Simulation summary

YNiSi [I41md], neutral Ni vacancy, 30-atom cell, from the pure elements by HSE06 hybrid DFT (remark: doubtful: it includes the strain energy of another functional's geometry) => formation energy 1.74 eV
GeSi5 [Pmm2], B substituting for Si (site 3 of 7), 5% B by HSE06 hybrid DFT => theoretical widest gap near the Fermi level 0.779 eV, theoretical gap between filled and empty levels 0.000 eV